First-principles data

compound & space group & case & theory & remark & result \\
\hline
triclinic Cu$_{2}$As$_{2}$ClF$_{9}$ & P1, No. 1 & dopants far apart & HSE06+D3(BJ) & not the ground state & calculated HOMO-LUMO energy gap ΔE$_{HL}$ 3.918 eV; total magnetization of the cell 4 Bohr magnetons; largest local magnetic moment (spin contribution) 0.841 Bohr magnetons \\
B20 AlPd (110) surface & - & 10.3 Å thin film & optB88-vdW & doubtful: it includes the strain energy of another functional's geometry & surface energy 1.75 J m-2 \\
rhombohedral Ga$_{5}$Mg & R32, No. 155 & Ga$_\text{Mg}^{×}$ defect, 24-atom cell, Ga-rich growth conditions & LDA & doubtful: it includes the strain energy of another functional's geometry & E$_{form}$ 0.50 eV \\
monoclinic ordered WSe$_{0.5}$Te$_{1.5}$ & Cm, No. 8 & P$_\text{Se}$ defect (site 2 of 2), 1 in every 4 substituted & rVV10 & - & calculated widest gap in the density of states around E$_{F}$ 0.293 eV; calculated HOMO-LUMO energy gap ΔE$_{HL}$ 0.000 eV \\
tetragonal AlIr$_{2}$W & P4/mmm, No. 123 & - & MS-PBEl & - & atomic volume 14.1 Å³ per atom \\
Cu5Ge & Cmmm & (100) surface, 5.5 Å film & r2SCAN & doubtful & electronic DOS in a window of about ±0.2 eV centered on the Fermi energy 0.443 states/eV per atom \\
hexagonal NiCoLa & P$\bar{6}$m2, No. 187 & Co$_\text{i}^{×}$ defect, 24-atom supercell & r2SCAN & doubtful: the average over energy may be far from the value at the Fermi level itself, and can even change the other way & electronic DOS in a window of about ±0.4 eV centered on the Fermi energy 0.810 states/eV per atom \\
rhombohedral Au$_{6}$MgBa$_{2}$Si (10$\bar{1}$0) surface & R$\bar{3}$m, No. 166 & 7.8 Å thin film & r2SCAN & - & surface energy 0.66 J m-2 \\
tetragonal Ru$_{2}$Ta (001) surface & I4$_{1}$/amd, No. 141 & 18.0 Å thin film & WC & doubtful: it includes the strain energy of another functional's geometry & surface energy 3.09 J m-2 \\
Ba4SSe3 & Pmmm & Te substituting for Se (site 1 of 2), 16.7% Te & WC & - & calculated widest gap in the density of states around E$_{F}$ 1.667 eV; calculated HOMO-LUMO energy gap ΔE$_{HL}$ 1.667 eV \\
tetragonal BiLu$_{2}$O$_{2}$ (101) surface & I4/mmm, No. 139 & 10.9 Å thin film & r2SCAN+D3(BJ)-ATM & - & surface energy 1.18 J m-2 \\
orthorhombic molybdenum hemicarbide (Mo$_{2}$C) & Pnnm, No. 58 & (010) slab, 13.0 Å thin film & BEEF-vdW & doubtful: it includes the strain energy of another functional's geometry & surface energy 3.02 J m-2 \\
TlLaI & - & Sr$_\text{La}$ defect in a sheet, 1 in every 8 substituted & PET-OMat-S+D3(BJ) (machine-learned potential) & - & substitutional energy -0.14 eV \\
roquesite (copper indium disulfide) & - & Ag$_\text{In}$ defect, 1 in every 8 substituted & LDA & - & calculated HOMO-LUMO energy gap ΔE$_{HL}$ 0.000 eV \\
CsAuClF2 & C2/m & - & PBEsol+D3(BJ) & doubtful & average electron effective mass 6.28 m₀ \\
tetragonal Ni$_{7}$HfAs$_{2}$ & I4/mmm, No. 139 & - & r2SCAN & - & electronic DOS in a window of about ±0.2 eV centered on the Fermi energy 0.495 states/eV per atom \\
hexagonal trinickel carbide (Ni$_{3}$C) & P6$_{3}$22, No. 182 & (11$\bar{2}$0) slab, 6.8 Å thin film & HSE06 & - & calculated bandgap 0.00 eV \\
orthorhombic SnCdGe$_{2}$O$_{7}$ & Imma, No. 74 & Ag$_\text{Cd}$ defect, 1 in every 4 substituted & HSE06 & - & total magnetization of the cell 1 Bohr magnetons; largest local magnetic moment (spin contribution) 0.517 Bohr magnetons \\
tetragonal AgKC$_{2}$ & P4/mmm, No. 123 & K$_\text{i}^{×}$ defect, 32-atom cell, chemical potentials of the pure elements & MACE-MPA-0 (machine-learned potential) & - & E$_{form}$ -0.51 eV \\
tetragonal TaTi$_{2}$Ge$_{2}$ (100) surface & P4/mbm, No. 127 & 6.8 Å thin film & HSE06 & doubtful: it includes the strain energy of another functional's geometry & surface energy 2.57 J m-2 \\
orthorhombic YAsO (100) surface & Imm2, No. 44 & 3.9 Å thin film & BLYP & doubtful: it includes the strain energy of another functional's geometry & surface energy 0.41 J m-2 \\
La2Ni3IrGe4 & P-4m2 & Mn substituting for Ni (5-fold site), 1 in 12 & PBEsol & - & unit-cell parameter a 4.157 Å; c 9.889 Å; average distance from the impurity site to the 5 nearest atoms 2.442 Å; per-atom volume change ΔV/V$_{0}$ 0.545 % \\
rhombohedral ZnPS$_{3}$ & R$\bar{3}$, No. 148 & two-dimensional crystal, 1L & r2SCAN+D3(BJ) & - & ionisation energy 6.33 eV \\
tetragonal RuYSi (100) surface & P4/nmm, No. 129 & 6.2 Å thin film & HISS & doubtful: it includes the strain energy of another functional's geometry & surface energy 1.96 J m-2 \\